At the r²SCAN level, Pt6Ga8Al in R-3, rhombohedral shows a nearest neighbours (Pt–Ga) of 2.50 Å and a nearest neighbours (Pt–Al) of 2.59 Å. At the r²SCAN level, MnPd7 in Cmmm, orthorhombic shows a nearest neighbours (Mn–Pd) of 2.73 Å and a nearest neighbours (Pd–Pd) of 2.75 Å. According to r²SCAN, weberite Na2MgScF7 has a nearest neighbours (Mg–F) of 1.91 Å, a nearest neighbours (Sc–F) of 2.01 Å and a nearest neighbours (Na–F) of 2.22 Å. At the r²SCAN level, AlB2-type ThNi2 shows a nearest neighbours (Ni–Ni) of 2.35 Å and a nearest neighbours (Th–Ni) of 3.02 Å. At the r²SCAN level, TiNb3Ir4 in P4/mmm, tetragonal shows a nearest neighbours (Ti–Ir) of 2.63 Å and a nearest neighbours (Nb–Ir) of 2.80 Å. At the r²SCAN level, Sr2Rh3CuAs4 in P-4m2 shows a nearest neighbours (Rh–As) of 2.46 Å, a nearest neighbours (Cu–As) of 2.53 Å and a nearest neighbours (Sr–As) of 3.28 Å. According to r²SCAN, TaFeRuIr in Pmmm, orthorhombic has a nearest neighbours (Fe–Ir) of 2.66 Å and a nearest neighbours (Ta–Ru) of 2.66 Å. At the r²SCAN level, LaY3Al4O12 in R32, rhombohedral shows a nearest neighbours (Al–O) of 1.89 Å, a nearest neighbours (Y–O) of 2.26 Å and a nearest neighbours (La–O) of 2.39 Å. According to r²SCAN, Ru5GaGe4 in P4/mmm has a nearest neighbours (Ru–Ge) of 2.55 Å and a nearest neighbours (Ru–Ga) of 2.63 Å. At the r²SCAN level, K3Ba3IrO8 in R-3m, rhombohedral shows a nearest neighbours (Ir–O) of 1.93 Å, a nearest neighbours (Ba–O) of 2.55 Å and a nearest neighbours (K–O) of 2.77 Å. According to r²SCAN, Ir2PdZn8 in Immm, orthorhombic has a nearest neighbours (Zn–Zn) of 2.53 Å, a nearest neighbours (Ir–Zn) of 2.58 Å and a nearest neighbours (Pd–Zn) of 2.61 Å. At the r²SCAN level, Ni2Rh5 in I4/mmm shows a nearest neighbours (Ni–Ni) of 2.47 Å, a nearest neighbours (Ni–Rh) of 2.58 Å and a nearest neighbours (Rh–Rh) of 2.66 Å. At the r²SCAN level, Ba2CaOs3O12 in C2 shows a nearest neighbours (Os–O) of 1.73 Å, a nearest neighbours (Ca–O) of 2.44 Å and a nearest neighbours (Ba–O) of 2.51 Å. At the r²SCAN level, La6RhPd5 in Immm, orthorhombic shows a nearest neighbours (La–Rh) of 3.09 Å and a nearest neighbours (La–Pd) of 3.11 Å. At the r²SCAN level, NiRhGa2 in P4/mmm, tetragonal shows a nearest neighbours (Ni–Ga) of 2.58 Å and a nearest neighbours (Rh–Ga) of 2.58 Å. At the r²SCAN level, Nb6IrSb in Pm-3 shows a nearest neighbours (Nb–Nb) of 2.55 Å, a nearest neighbours (Nb–Ir) of 2.90 Å and a nearest neighbours (Nb–Sb) of 2.93 Å. At the r²SCAN level, La2Ni3ZnAs4 in P-4m2 shows a nearest neighbours (Ni–As) of 2.39 Å, a nearest neighbours (Zn–As) of 2.52 Å and a nearest neighbours (La–As) of 3.18 Å. According to r²SCAN, Hf2PdZn6 in P-3m1 has a nearest neighbours (Pd–Zn) of 2.49 Å and a nearest neighbours (Hf–Zn) of 2.92 Å. According to r²SCAN, NiRhPdPt in I-4m2, tetragonal has a nearest neighbours (Ni–Rh) of 2.69 Å and a nearest neighbours (Pd–Pt) of 2.69 Å. According to r²SCAN+rVV10, CsRbTcI6 in P312, trigonal has a nearest neighbours (Tc–I) of 2.74 Å, a nearest neighbours (Rb–I) of 3.59 Å and a nearest neighbours (Cs–I) of 3.79 Å. According to r²SCAN, CsSb4F13 in I-4, tetragonal has a nearest neighbours (Sb–F) of 1.94 Å and a nearest neighbours (Cs–F) of 2.95 Å. At the r²SCAN+rVV10 level, SrLaPd2Sb2 in P-3m1, trigonal shows a nearest neighbours (Pd–Sb) of 2.63 Å, a nearest neighbours (La–Pd) of 3.36 Å and a nearest neighbours (Sr–Sb) of 3.46 Å. According to r²SCAN, MoPt4 in I4/m has a nearest neighbours (Pt–Pt) of 2.74 Å and a nearest neighbours (Mo–Pt) of 2.76 Å. According to r²SCAN, V3Al in P2_1/m, monoclinic has a nearest neighbours (V–V) of 2.50 Å and a nearest neighbours (V–Al) of 2.61 Å.